Calculated properties

| Compound | Symmetry | Case | Method | Remark | Result |
|---|---|---|---|---|---|
| Ce₂Ir₃Os | R-3m, no. 166 | - | r²SCAN | the magnetic order is undecided | max. atomic moment 0.37 μB; spontaneous magnetization 0.13 T; magnitude of the spin polarization at the Fermi level 23 %; energy advantage of parallel spin alignment over the best alternative arrangement 3.1 meV per magnetic atom |
| B₂MgN₂ | R-3m, no. 166 | neutral nitrogen vacancy defect, μ_N at the N-rich limit | r²SCAN | - | defect formation enthalpy ΔH_f 6.02 eV |
| Mg₁₃Sb₉ | R-3m, no. 166 | - | r²SCAN+rVV10 | - | bulk elastic modulus 27 GPa |
| Sr3Sc2Te2O12 | R-3 | (2-1-13) surface | r²SCAN | may be polar | γ_surf 1.50 J/m^2 |
| H₁₀MgRb₂Si₂Zn₂ | C2/c, no. 15 | - | r²SCAN | - | magnetic moment 0.00 μB per atom |
| N₃NaZr₂ | Immm, no. 71 | (010) surface plane | r²SCAN | - | γ_surf 0.92 J/m^2 |
| Be2GeSiN4 | Pmn21 | - | r²SCAN | - | mass density 4.14 g/cm^3; formation energy ΔE_cp relative to the most competing phases 1 meV/atom; cohesive energy of the solid 5.48 eV atom⁻¹ |
| In2SeS2 | R-3m | - | r²SCAN | - | calculated bandgap 0.87 eV |
| B₄CoW₄ | C2/m, no. 12 | interstitial hydrogen atom | r²SCAN | - | M_tot(host cell + one H atom) − M_tot(host cell) 0.00 μB |
| Cu₂PdZn | P4/mmm, no. 123 | - | r²SCAN | - | atomic volume 12.8 Å³ per atom |
| Ag₇O₁₆Se₄ | C2, no. 5 | - | r²SCAN | - | E_f -0.52 eV atom⁻¹ |
| Sc8ThN9 | I4/mmm | - | GGA-PBEsol | - | E_surf for the lowest-energy termination of the most easily formed face 0.70 J/m^2; work function ϕ of the energetically favoured termination of the easiest-to-form crystal face 1.61 eV |